DFT results

Mo2TaS2Se4 (P3m1) by HSE06+D3(BJ) (remark: doubtful: it includes the strain energy of another functional's geometry) -> energy of formation -0.9 eV/atom
InAu5 (P2/m) by BEEF-vdW -> energy of formation -0.1 eV/atom